Rb2Fe2O(AsO4)2 [Pnma] was studied in r²SCAN+U, where its electron effective mass along b equals 0.96 m₀.

Sc2AuAl3 [R-3m] was studied in r2SCAN, where its reflectance at a wavelength of 450 nm equals 45 %, its reflectance at a wavelength of 550 nm equals 53 %, its reflectance at a wavelength of 633 nm equals 57 % and its reflectance at a wavelength of 650 nm equals 57 %.

Within r2SCAN, PdPt2Cu [P4/mmm] is found to have a reflectance at a wavelength of 450 nm of 65 %, a reflectance at a wavelength of 550 nm of 70 %, a reflectance at a wavelength of 633 nm of 73 % and a reflectance at a wavelength of 650 nm of 74 %.

Within r²SCAN+U, Ca3Fe7Si6O24 [P1] is found to have a K0 of 155 GPa.